Calculated properties

Within r²SCAN+rVV10, the reaction Si2H6(g) → SiH3* + SiH3* (dissociative adsorption; SiH3 goes to the In atom and SiH3 to the P atom) at two bonded surface atoms (bare In and bare P) on bare InP(111)A(2×2) slab (periodic surface cell, 1.80 nm²) is found to have a d(Si–In) at the TS (bond formed) of 2.98 Å, a d(Si–P) at the TS (bond formed) of 2.49 Å, a d(Si–Si) at the TS (bond cleaved) of 2.59 Å and a lower bound on ν_imag at the transition state of 260 cm⁻¹.